monoclinic CrO6RuSr2 in C2/m, Mössbauer hyperfine parameters of 99Ru by DFT-r2SCAN -> Ru Mössbauer isomer shift with respect to ruthenium metal -0.01 mm/s, Ru quadrupole coupling constant -0.02 mm/s, main component V_zz of the EFG tensor at Ru -0.20 ×10²¹ V/m², (V_xx − V_yy)/V_zz at the Ru site 0.46